According to DFT-PBE, CoFe₂Pd (P4/mmm, tetragonal) has a net spin moment of 1.93 μ_B/atom. At the DFT (LDA) level, a 2D sheet of Te₂Zr shows a lowest ω_opt(Γ) (< 0 if imaginary) of 100.1 1/cm.